* tetragonal Ni$_5$Cu (101) surface in #123, 9.6 Å film: LDA density of electronic states g(E) within roughly 0.2 eV on either side of the Fermi level 1.641 states/eV per atom, spin polarization near the Fermi level -76.74 %, maximum local spin moment 0.692 μB
* KAgF3 in Pnma, (100) surface, 12.3 Å film: LDA density of electronic states g(E) within roughly 0.2 eV on either side of the Fermi level 0.237 states/eV per atom
* Rb2TiF5 in Immm, (010) surface, 15.8 Å film: r2SCAN density of electronic states g(E) within roughly 0.2 eV on either side of the Fermi level 0.131 states/eV per atom, spin polarization near the Fermi level 99.99 %, maximum local spin moment 0.865 μB
* L12 Pt3Sn in Pm-3m, (311) surface, 4.8 Å film: r2SCAN density of electronic states g(E) within roughly 0.2 eV on either side of the Fermi level 0.633 states/eV per atom
* tetragonal NbNiAl$_2$ (110) surface in #123, 8.0 Å film: HSE06 density of electronic states g(E) within roughly 0.2 eV on either side of the Fermi level 0.416 states/eV per atom
* tetragonal BaGaSbF (100) surface in #129, 4.8 Å film: TM (remark: doubtful) density of electronic states g(E) within roughly 0.2 eV on either side of the Fermi level 0.630 states/eV per atom
* Hf2ZrIrN in Cmcm: PBEsol density of electronic states g(E) within roughly 0.2 eV on either side of the Fermi level 0.472 states/eV per atom, Voigt–Reuss–Hill shear modulus 90.97 GPa, Young's modulus (Voigt–Reuss–Hill average) 236.6 GPa, ν$_{VRH}$ 0.301, longitudinal sound velocity v$_l$ (polycrystalline) 4.868 km/s, speed of sound (shear waves, polycrystal) 2.599 km/s
* trigonal Hf$_6$In$_2$N (0001) surface in #164, 20.4 Å film: r²SCAN+SOC density of electronic states g(E) within roughly 0.2 eV on either side of the Fermi level 0.973 states/eV per atom
* rhombohedral Rh$_2$Pd$_3$ in #166: r2SCAN density of electronic states g(E) within roughly 0.2 eV on either side of the Fermi level 1.660 states/eV per atom
* tetragonal RhCo (100) surface in #141, 5.4 Å film: PBEsol density of electronic states g(E) within roughly 0.2 eV on either side of the Fermi level 1.954 states/eV per atom, spin polarization near the Fermi level -35.79 %, maximum local spin moment 1.913 μB
* tetragonal BaMg$_2$Si$_2$ (100) surface in #139, 9.2 Å film: r²SCAN+SOC density of electronic states g(E) within roughly 0.2 eV on either side of the Fermi level 0.303 states/eV per atom
* hexagonal Mg$_2$Ga (10$\bar{1}$0) surface in #189, 4.7 Å film: r2SCAN density of electronic states g(E) within roughly 0.2 eV on either side of the Fermi level 0.499 states/eV per atom
* WCo2Ni, (100) film, about 9 Å thick ({110} on the underlying tetragonal axes), with Fe for the outermost Co: PBEsol density of electronic states g(E) within roughly 0.2 eV on either side of the Fermi level 1.259 states/eV per atom, spin polarization near the Fermi level -24.78 %, maximum local spin moment 2.143 μB
* hexagonal IrB$_3$ (11$\bar{2}$0) surface in #194, 5.8 Å film: PBEsol (remark: doubtful) density of electronic states g(E) within roughly 0.2 eV on either side of the Fermi level 0.364 states/eV per atom
* tetragonal TiCoAgAl (110) surface in #99, 4.0 Å film: SOGGA (remark: doubtful) density of electronic states g(E) within roughly 0.2 eV on either side of the Fermi level 0.905 states/eV per atom
* tetragonal Co$_2$Pt in #139: BEEF-vdW density of electronic states g(E) within roughly 0.2 eV on either side of the Fermi level 0.883 states/eV per atom, average band velocity magnitude at E$_F$ 3.888 10⁵ m/s, spin polarization near the Fermi level -60.28 %, maximum local spin moment 1.744 μB
* orthorhombic Au$_4$Al in #65: r²SCAN+SOC density of electronic states g(E) within roughly 0.2 eV on either side of the Fermi level 0.281 states/eV per atom
* trigonal Ba$_6$Pd$_2$Zn (11$\bar{2}$0) surface in #162, 3.9 Å film: PBEsol density of electronic states g(E) within roughly 0.2 eV on either side of the Fermi level 1.084 states/eV per atom
* tetragonal Ta$_7$Nb (100) surface in #139, 7.0 Å film: LDA (remark: doubtful) density of electronic states g(E) within roughly 0.2 eV on either side of the Fermi level 1.240 states/eV per atom
* MoPd2 in R-3m: rVV10 density of electronic states g(E) within roughly 0.2 eV on either side of the Fermi level 1.117 states/eV per atom, average band velocity magnitude at E$_F$ 3.941 10⁵ m/s
* monoclinic Ag$_3$Al$_7$ (110) surface in #12, 11.5 Å film: r2SCAN density of electronic states g(E) within roughly 0.2 eV on either side of the Fermi level 0.352 states/eV per atom
* tetragonal TiCo$_2$Al$_2$ (110) surface in #107, 11.9 Å film: SOGGA density of electronic states g(E) within roughly 0.2 eV on either side of the Fermi level 0.799 states/eV per atom
* HfNb3C2N2 in Cm, (010) surface, 6.1 Å film: optB88-vdW (remark: doubtful: the cells may differ in a second way, such as a distortion that only some of them made, so their differences needn't come from the stated change) density of electronic states g(E) within roughly 0.2 eV on either side of the Fermi level 0.443 states/eV per atom
* Ag4SnSe5 in I4/m: HSE06 density of electronic states g(E) within roughly 0.2 eV on either side of the Fermi level 0.280 states/eV per atom
* hexagonal NbIrIn (10$\bar{1}$0) surface in #189, 20.0 Å film: LDA density of electronic states g(E) within roughly 0.2 eV on either side of the Fermi level 0.555 states/eV per atom
* tetragonal WNi$_3$Zn$_2$ (101) surface in #123, 7.7 Å film: r2SCAN density of electronic states g(E) within roughly 0.2 eV on either side of the Fermi level 0.586 states/eV per atom
* orthorhombic CrRh (100) surface in #65, 8.6 Å film: r2SCAN density of electronic states g(E) within roughly 0.2 eV on either side of the Fermi level 1.317 states/eV per atom
* tetragonal IrRh$_3$ (100) surface in #139, 5.7 Å film: HSE06 density of electronic states g(E) within roughly 0.2 eV on either side of the Fermi level 1.022 states/eV per atom
* hexagonal La$_2$Cu$_2$GeSn (11$\bar{2}$0) surface in #187, 6.6 Å film: PBEsol density of electronic states g(E) within roughly 0.2 eV on either side of the Fermi level 0.928 states/eV per atom
* PaO2 in Fm-3m, (311) surface, 8.1 Å film: optB86b-vdW density of electronic states g(E) within roughly 0.2 eV on either side of the Fermi level 1.525 states/eV per atom
* tetragonal NbNi in #123: r2SCAN density of electronic states g(E) within roughly 0.2 eV on either side of the Fermi level 0.885 states/eV per atom, average band velocity magnitude at E$_F$ 4.547 10⁵ m/s
* L10 VPt (101) surface, 19.8 Å film: r2SCAN density of electronic states g(E) within roughly 0.2 eV on either side of the Fermi level 0.811 states/eV per atom